{"compound": "Na2CuPt2O6", "space_group": "C2/m", "method": "r2SCAN shifted to the HSE06 gap", "refractive index at long wavelengths": 2.13, "electronic permittivity": 4.52, "refractive index at 589 nm": 2.19, "birefringence at long wavelengths": 0.308, "birefringence at 589 nm": 0.349, "Abbe number": 25}
{"compound": "TcNiBr₆", "space_group": "P3̄1m, no. 162", "method": "r2SCAN+U+rVV10 shifted to the HSE06 gap", "refractive index at long wavelengths": 2.27, "electronic permittivity": 5.14, "refractive index at 589 nm": 2.49, "birefringence at long wavelengths": 0.161, "birefringence at 589 nm": 0.216, "onset of direct absorption at 1 per μm [eV]": 2.65}
{"compound": "TlLuTe2", "space_group": "R-3m", "method": "r2SCAN+rVV10 shifted to the HSE06 gap", "refractive index at long wavelengths": 2.99, "electronic permittivity": 8.97, "refractive index at 589 nm": 3.40, "birefringence at long wavelengths": 0.102, "birefringence at 589 nm": 0.107, "onset of direct absorption at 1 per μm [eV]": 2.61}
{"compound": "Mn₂KCsCl₆", "space_group": "C2/c, no. 15", "method": "r2SCAN+U+rVV10 shifted to the HSE06 gap", "refractive index at long wavelengths": 1.61, "electronic permittivity": 2.61, "refractive index at 589 nm": 1.64, "birefringence at long wavelengths": 0.019, "birefringence at 589 nm": 0.019, "Abbe number": 42}
{"compound": "GaScBa₂Te₅", "space_group": "Cmc2₁, no. 36", "method": "r2SCAN+rVV10 shifted to the HSE06 gap", "refractive index at long wavelengths": 2.83, "electronic permittivity": 7.98, "refractive index at 589 nm": 3.18, "birefringence at long wavelengths": 0.145, "birefringence at 589 nm": 0.290, "onset of direct absorption at 1 per μm [eV]": 1.30}
{"compound": "PuRhMgO₆", "space_group": "P3̄1c, no. 163", "method": "r2SCAN shifted to the HSE06 gap", "refractive index at long wavelengths": 2.76, "electronic permittivity": 7.62, "refractive index at 589 nm": 3.55, "birefringence at long wavelengths": 0.608, "birefringence at 589 nm": 0.955, "onset of direct absorption at 1 per μm [eV]": 1.95}
{"compound": "coronene (C₂₄H₁₂)", "method": "r2SCAN+rVV10 shifted to the HSE06 gap", "refractive index at long wavelengths": 2.18, "electronic permittivity": 4.76, "refractive index at 589 nm": 2.44, "birefringence at long wavelengths": 0.406, "birefringence at 589 nm": 0.513, "Abbe number": 4.9}
{"compound": "BiTlCs₂O₄", "space_group": "I4̄, no. 82", "method": "r2SCAN shifted to the HSE06 gap + SOC", "refractive index at long wavelengths": 2.22, "electronic permittivity": 4.93, "refractive index at 589 nm": 2.94, "birefringence at long wavelengths": 0.113, "birefringence at 589 nm": 0.000, "onset of direct absorption at 1 per μm [eV]": 1.93}
{"compound": "CrN₆H₁₈I₇", "space_group": "C2/m, no. 12", "method": "r2SCAN+U+rVV10 shifted to the HSE06 gap", "refractive index at long wavelengths": 2.23, "electronic permittivity": 4.99, "refractive index at 589 nm": 2.61, "birefringence at long wavelengths": 0.940, "birefringence at 589 nm": 1.588, "onset of direct absorption at 1 per μm [eV]": 2.50}
{"compound": "C₄H₆NiO₆", "space_group": "P2₁/c, no. 14", "method": "r2SCAN+U+rVV10 shifted to the HSE06 gap", "refractive index at long wavelengths": 1.64, "electronic permittivity": 2.68, "refractive index at 589 nm": 1.65, "birefringence at long wavelengths": 0.047, "birefringence at 589 nm": 0.051, "Abbe number": 56}
{"compound": "MnGe₁₃Si₁₇P", "space_group": "Pm, no. 6", "method": "r2SCAN shifted to the HSE06 gap", "refractive index at long wavelengths": 3.72, "electronic permittivity": 13.9, "refractive index at 589 nm": 4.22, "birefringence at long wavelengths": 0.218, "birefringence at 589 nm": 0.174, "onset of direct absorption at 1 per μm [eV]": 0.92}
{"compound": "UAg₂Sb₂S₆", "space_group": "C2/m, no. 12", "method": "r2SCAN shifted to the HSE06 gap", "refractive index at long wavelengths": 3.12, "electronic permittivity": 9.70, "refractive index at 589 nm": 3.87, "birefringence at long wavelengths": 0.569, "birefringence at 589 nm": 1.416, "onset of direct absorption at 1 per μm [eV]": 1.78}